Simulation summary

Calculations on PH3 on an otherwise clean Ru(10-10) surface (undissociated, 1.09 molecules/nm²) with r²SCAN+rVV10 (remark: at best metastable, as a reacted form is lower in r2SCAN+rVV10) yield a shortest interfacial P-Ru bond, adsorbate P to substrate Ru of 2.27 Å and a largest change in d(P–H) from the free to the adsorbed molecule of -0.004 Å.